formula & case & theory & remark & result \\
\hline
bare AlN(10-10) & ordered monolayer of the phosphonic acid C10H6F17O3P (R-PO(OH)2 → RPO3H* + H*, R = 1H,1H,2H,2H-perfluorodecyl, H* on a surface anion), 2.59 molecules per nm², 2 per cell & rev-vdW-DF2 & not checked against measurements; protons moved, so the layer isn't quite the equation's product & per-molecule reaction energy ΔE$_r$ (from the uncoated surface and gaseous reactant, ΔE$_r$ < 0 favorable) -6.99 eV; areal reaction energy ΔE/A (uncoated surface and gas as reference, ΔE < 0 favorable) -18.1 eV/nm² \\
pristine (110) facet of Ta & ordered monolayer of the amine C18H39N (R-NH2 → RNH2*, R = octadecyl), 2-molecule cell, 5.21 molecules/nm² & optB88-vdW on rev-vdW-DF2 geometries & not checked against measurements & per-molecule reaction energy ΔE$_r$ (from the uncoated surface and gaseous reactant, ΔE$_r$ < 0 favorable) -3.01 eV \\
pristine (111) facet of Ir & ordered monolayer of the amine C8H19N (R-NH2 → RNH2*, R = octyl), 2-molecule cell, 4.49 molecules/nm² & BEEF-vdW on rev-vdW-DF2 geometries & not checked against measurements; a thicker slab probably binds a little more strongly & per-molecule reaction energy ΔE$_r$ (from the uncoated surface and gaseous reactant, ΔE$_r$ < 0 favorable) -1.12 eV \\
clean rutile SnO$_2$(110) & ordered monolayer of the carboxylic acid C3H6O2 (R-COOH → RCOO* + H*, R = ethyl, H* on a surface anion), 1-molecule cell, 2.33 molecules/nm² & rev-vdW-DF2 & not checked against measurements; sensitive to the slab's thickness & per-molecule reaction energy ΔE$_r$ (from the uncoated surface and gaseous reactant, ΔE$_r$ < 0 favorable) -2.61 eV; areal reaction energy ΔE/A (uncoated surface and gas as reference, ΔE < 0 favorable) -6.1 eV/nm² \\
bare W(110) & ordered monolayer of the carboxylic acid C12H24O3 (R-COOH → RCOO* + ½ H2, R = 11-hydroxyundecyl), 4.72 molecules per nm², 1 per cell & BEEF-vdW on rev-vdW-DF2 geometries & not checked against measurements; a carboxylate has bent over, and binds through its carbon too & per-molecule reaction energy ΔE$_r$ (from the uncoated surface and gaseous reactant, ΔE$_r$ < 0 favorable) -2.41 eV \\
clean rutile GeO$_2$(110) & ordered monolayer of the sulfonic acid C12H26O3S (R-SO3H → RSO3* + H*, R = dodecyl, H* on a surface anion), 3-molecule cell, 4.2 molecules/nm² & optB88-vdW on rev-vdW-DF2 geometries & not checked against measurements; sensitive to the slab's thickness; not every molecule is bonded to the surface & per-molecule reaction energy ΔE$_r$ (from the uncoated surface and gaseous reactant, ΔE$_r$ < 0 favorable) -3.18 eV \\
clean GaN(10-10) surface & ordered monolayer of the thiol C11H22S (R-SH → RS* + H*, R = undec-10-enyl, H* on a surface anion), 2-molecule cell, 4.06 molecules/nm² & optB88-vdW on rev-vdW-DF2 geometries & not checked against measurements & per-molecule reaction energy ΔE$_r$ (from the uncoated surface and gaseous reactant, ΔE$_r$ < 0 favorable) -3.93 eV \\
pristine (0001) facet of Ti & ordered monolayer of the amine C18H39N (R-NH2 → RNH2*, R = octadecyl), 2-molecule cell, 5.39 molecules/nm² & rev-vdW-DF2 & not checked against measurements; r2SCAN+rVV10's magnetism here may be an artefact; without spin, though the layer may be magnetic & per-molecule reaction energy ΔE$_r$ (from the uncoated surface and gaseous reactant, ΔE$_r$ < 0 favorable) -2.45 eV; areal reaction energy ΔE/A (uncoated surface and gas as reference, ΔE < 0 favorable) -13.2 eV/nm² \\
bare m-ZrO$_2$(-111) surface & ordered monolayer of C6H6O (R-OH → RO* + H*, R = phenyl, H* on a surface anion), 1-molecule cell, 2.25 molecules/nm² & rev-vdW-DF2 & not checked against measurements & per-molecule reaction energy ΔE$_r$ (from the uncoated surface and gaseous reactant, ΔE$_r$ < 0 favorable) -2.00 eV; areal reaction energy ΔE/A (uncoated surface and gas as reference, ΔE < 0 favorable) -4.5 eV/nm² \\
clean NiAl(110) surface & ordered monolayer of the carboxylic acid C5H10O2 (R-COOH → RCOO* + ½ H2, R = butyl), 1-molecule cell, 4.33 molecules/nm² & rev-vdW-DF2 & not checked against measurements & per-molecule reaction energy ΔE$_r$ (from the uncoated surface and gaseous reactant, ΔE$_r$ < 0 favorable) -1.79 eV; areal reaction energy ΔE/A (uncoated surface and gas as reference, ΔE < 0 favorable) -7.7 eV/nm²; WF of the uncoated surface 4.97 eV \\
uncoated θ-TaN(0001) whose outermost layer is Ta & ordered monolayer of the carboxylic acid C9H18O2 (R-COOH → RCOO* + ½ H2, R = octyl), 1-molecule cell, 4.48 molecules/nm² & BEEF-vdW on rev-vdW-DF2 geometries & not checked against measurements; the uncoated surface has a lower, rebuilt form; a carboxylate has bent over, and binds through its carbon too & per-molecule reaction energy ΔE$_r$ (from the uncoated surface and gaseous reactant, ΔE$_r$ < 0 favorable) -2.96 eV \\
bare WC(0001), ending in W & ordered monolayer of the carboxylic acid C5H10O2 (R-COOH → RCOO* + ½ H2, R = butyl), 1-molecule cell, 4.55 molecules/nm² & rev-vdW-DF2 & not checked against measurements; a carboxylate has bent over, and binds through its carbon too & per-molecule reaction energy ΔE$_r$ (from the uncoated surface and gaseous reactant, ΔE$_r$ < 0 favorable) -2.32 eV; areal reaction energy ΔE/A (uncoated surface and gas as reference, ΔE < 0 favorable) -10.6 eV/nm² \\
pristine (111) facet of Au & ordered monolayer of the alkyne C12H5F17 (R-C≡CH → RCC* + ½ H2, R = 1H,1H,2H,2H-perfluorodecyl), 1-molecule cell, 3.43 molecules/nm² & rev-vdW-DF2 & not checked against measurements; without the herringbone reconstruction & per-molecule reaction energy ΔE$_r$ (from the uncoated surface and gaseous reactant, ΔE$_r$ < 0 favorable) -0.57 eV; areal reaction energy ΔE/A (uncoated surface and gas as reference, ΔE < 0 favorable) -1.9 eV/nm²; WF of the uncoated surface 5.47 eV \\
bare Rh(111) & ordered monolayer of the thiol C12H23F3S (R-SH → RS* + ½ H2, R = 12,12,12-trifluorododecyl), 4.02 molecules per nm², 1 per cell & rev-vdW-DF2 & not checked against measurements & per-molecule reaction energy ΔE$_r$ (from the uncoated surface and gaseous reactant, ΔE$_r$ < 0 favorable) -3.03 eV; areal reaction energy ΔE/A (uncoated surface and gas as reference, ΔE < 0 favorable) -12.2 eV/nm²; WF of the uncoated surface 5.47 eV \\
silanol-terminated alpha-quartz SiO$_2$(0001) (9.7 OH nm⁻², all geminal) & ordered monolayer of the aminosilane C11H19NSi (O-H* + R-SiMe2(NMe2) → O-SiMe2R* + HNMe2, R = benzyl), 2-molecule cell, 1.95 molecules/nm² & r2SCAN+rVV10 on rev-vdW-DF2 geometries & not checked against measurements & per-molecule reaction energy ΔE$_r$ (from the uncoated surface and gaseous reactant, ΔE$_r$ < 0 favorable) -0.93 eV \\
bare β-Ga$_2$O$_3$(010) & ordered monolayer of the alcohol C12H26O (R-OH → RO* + H*, R = dodecyl, H* on a surface anion), 3-molecule cell, 4.37 molecules/nm² & BEEF-vdW on rev-vdW-DF2 geometries & not checked against measurements; the uncoated surface has a lower, rebuilt form & per-molecule reaction energy ΔE$_r$ (from the uncoated surface and gaseous reactant, ΔE$_r$ < 0 favorable) -2.17 eV \\
clean TiC(100) surface & ordered monolayer of the thiol C10H5F17S (R-SH → RS* + ½ H2, R = 1H,1H,2H,2H-perfluorodecyl), 1-molecule cell, 2.68 molecules/nm² & r2SCAN+rVV10 on rev-vdW-DF2 geometries & not checked against measurements & per-molecule reaction energy ΔE$_r$ (from the uncoated surface and gaseous reactant, ΔE$_r$ < 0 favorable) -1.76 eV; WF of the uncoated surface 4.54 eV \\
bare Co(0001) & ordered monolayer of the alcohol C10H5F17O (R-OH → RO* + ½ H2, R = 1H,1H,2H,2H-perfluorodecyl), 3.81 molecules per nm², 2 per cell & optB88-vdW on rev-vdW-DF2 geometries & not checked against measurements & per-molecule reaction energy ΔE$_r$ (from the uncoated surface and gaseous reactant, ΔE$_r$ < 0 favorable) -1.95 eV \\
clean Cu$_2$O(111) surface & ordered monolayer of the carboxylic acid C12H25NO2 (R-COOH → RCOO* + H*, R = 11-aminoundecyl, H* on a surface anion), 1-molecule cell, 3.23 molecules/nm² & r2SCAN+rVV10 on rev-vdW-DF2 geometries & not checked against measurements; a non-stoichiometric surface may be more stable; protons moved, so the layer isn't quite the equation's product; includes a rearrangement of the surface & per-molecule reaction energy ΔE$_r$ (from the uncoated surface and gaseous reactant, ΔE$_r$ < 0 favorable) -2.49 eV \\
bare Al(111) & ordered monolayer of the phosphonic acid C11H25O4P (R-PO(OH)2 → RPO3H* + ½ H2, R = 11-hydroxyundecyl), 4.15 molecules per nm², 2 per cell & r2SCAN+rVV10 on rev-vdW-DF2 geometries & not checked against measurements; a thicker slab binds a little more weakly & per-molecule reaction energy ΔE$_r$ (from the uncoated surface and gaseous reactant, ΔE$_r$ < 0 favorable) -3.44 eV \\
4H-SiC(0001):OH, with a 1:1 ratio of OH to top-layer Si atoms & ordered monolayer of the aminosilane C12H29NSi (O-H* + R-SiMe2(NMe2) → O-SiMe2R* + HNMe2, R = octyl), 1-molecule cell, 2.04 molecules/nm² & rev-vdW-DF2 & not checked against measurements; on the hexagonally stacked one of this polytype's two terraces & per-molecule reaction energy ΔE$_r$ (from the uncoated surface and gaseous reactant, ΔE$_r$ < 0 favorable) -0.81 eV; areal reaction energy ΔE/A (uncoated surface and gas as reference, ΔE < 0 favorable) -1.7 eV/nm² \\
bare CoSi2(111), ending in a Si-Co-Si trilayer & ordered monolayer of the amine C18H39N (R-NH2 → RNH2*, R = octadecyl), 3.28 molecules per nm², 2 per cell & rev-vdW-DF2 & not checked against measurements & per-molecule reaction energy ΔE$_r$ (from the uncoated surface and gaseous reactant, ΔE$_r$ < 0 favorable) -2.30 eV; areal reaction energy ΔE/A (uncoated surface and gas as reference, ΔE < 0 favorable) -7.5 eV/nm²; WF of the uncoated surface 5.32 eV \\
pristine (111) facet of Pt & ordered monolayer of the phosphonic acid C8H19O3P (R-PO(OH)2 → RPO3* + H2, R = octyl), 1-molecule cell, 5 molecules/nm² & optB88-vdW on rev-vdW-DF2 geometries & not checked against measurements & per-molecule reaction energy ΔE$_r$ (from the uncoated surface and gaseous reactant, ΔE$_r$ < 0 favorable) -0.72 eV \\
β-Si$_3$N$_4$(0001) surface with 6.0 OH/nm² and 6.0 NH/nm² & ordered monolayer of the silanetriol C12H25F3O3Si (O-H* + R-Si(OH)3 → O-Si(OH)2R* + H2O, R = 12,12,12-trifluorododecyl), 2-molecule cell, 4 molecules/nm² & optB88-vdW on rev-vdW-DF2 geometries & not checked against measurements; the silanes aren't cross-linked; the uncoated surface has a lower, rebuilt form & per-molecule reaction energy ΔE$_r$ (from the uncoated surface and gaseous reactant, ΔE$_r$ < 0 favorable) -1.52 eV \\